Calculated properties

| formula | space group | system | functional | remark | ¹⁷O A-tensor eigenvalue of smallest magnitude [MHz] | intermediate-magnitude principal value of the ¹⁷O hyperfine tensor [MHz] | largest-magnitude principal value of the ¹⁷O hyperfine tensor [MHz] | core-polarization contribution to the ¹⁷O isotropic hyperfine coupling constant [MHz] |
|---|---|---|---|---|---|---|---|---|
| monoclinic HfO2 | P21/c | Lu on Hf's site next to Y on Hf's site, charge -1, spin 1/2, about C1 symmetry, nucleus: O with 3 Hf at 2.05 to 2.16 Å, 2.65 Å from the atom with the most spin | HSE06 | this charge is never the stable one | -1.10 | -1.54 | -44.4 | 12.1 |